- zinc oxide (ZnO), vacancy–silver complex (V_O–Ag_Zn), charge +2, spin 1/2, about Cs symmetry, nucleus: Zn with 4 O at 1.96 to 2.01 Å, 3.28 Å from the atom with the most spin, mean of 2 alike: DD-PBE0 on HSE06 geometries quadrupole coupling constant of ⁶⁷Zn 7.08 MHz, atomic spin population (Voronoi partitioning) 0.001 electrons